First-principles data

DFT (r2SCAN) gives Cu_Ag^0 in MgAgCu2 (I-4m2) (32-atom cell) a mean outward displacement of first-shell atoms from the defect site of -0.065 angstrom and a greatest distance moved by any host atom of 0.093 angstrom. DFT (r2SCAN) gives Pt4NiAg (P4/mmm) (remark: doubtful: it includes the strain energy of another functional's geometry) a ΔH_f of -0.06 eV atom⁻¹. r2SCAN+D3(BJ) predicts that TaWReS6 (Cm) has a ΔH_f of -1.05 eV atom⁻¹. PET-OMat-S (machine-learned potential) gives K3LaBr6 (R-3) (remark: without LO-TO splitting) a maximum zone-center phonon frequency (no LO-TO splitting) of 152 1/cm.